Simulation summary

MACE-MPA-0 (machine-learned potential) predicts that Hf3In2Al [P4/mmm] has a formation energy per atom of -0.23 eV per atom.

DFT-HSE06 gives GaIn4As4N [Imm2] a formation energy per atom of -0.15 eV per atom.